Li2SiS3 (space group Cc)
functional: DFT-HSE06
remark: doubtful
direction-averaged hole mass mh (harmonic mean): 2.101 m_e

monoclinic AlNaP2S6 (space group C2, No. 5)
functional: DFT (LDA)
remark: doubtful
direction-averaged hole mass mh (harmonic mean): 1.268 m_e

triclinic BaB2SiSe6 (space group P1, No. 1)
functional: DFT-PBEsol
remark: doubtful
direction-averaged hole mass mh (harmonic mean): 0.539 m_e

rhombohedral NaO3At (space group R3c, No. 161)
functional: DFT-r2SCAN
direction-averaged hole mass mh (harmonic mean): 0.252 m_e
maximum zone-centre vibrational frequency of the computational cell: 709.0 cm⁻¹

monoclinic Zn5CdSTe2Se3 (space group Cm, No. 8)
functional: DFT-r2SCAN
direction-averaged hole mass mh (harmonic mean): 0.318 m_e
maximum zone-centre vibrational frequency of the computational cell: 297.7 cm⁻¹
energy of mixing ΔE_mix (reference states: CdZn5SSe5 and CdZn5STe5, both in space group Cm): 12.91 meV per atom

orthorhombic Au2GeSSe2 (space group Cmc21, No. 36)
functional: rev-vdW-DF2
direction-averaged hole mass mh (harmonic mean): 0.764 m_e

rhombohedral Lu2MgSiO6 (space group R-3, No. 148)
functional: BEEF-vdW
direction-averaged hole mass mh (harmonic mean): 2.212 m_e

rhombohedral AlSc5YN7 (space group R3m, No. 160)
functional: DFT-r2SCAN
direction-averaged hole mass mh (harmonic mean): 0.408 m_e

rhombohedral In2Sc3La2N7 (space group R3m, No. 160)
functional: DFT-r2SCAN
direction-averaged hole mass mh (harmonic mean): 0.774 m_e

Cd2Hg2SSe3 (space group Pm)
functional: DFT-r2SCAN
remark: doubtful: the gap is so narrow that the bands may be inverted
direction-averaged hole mass mh (harmonic mean): 0.118 m_e

rhombohedral LuKO2 (space group R3m, No. 160)
functional: DFT-r2SCAN
remark: doubtful
direction-averaged hole mass mh (harmonic mean): 1.194 m_e

rhombohedral PbCaAg2Br6 (space group R3, No. 146)
functional: TASK
remark: doubtful
direction-averaged hole mass mh (harmonic mean): 1.327 m_e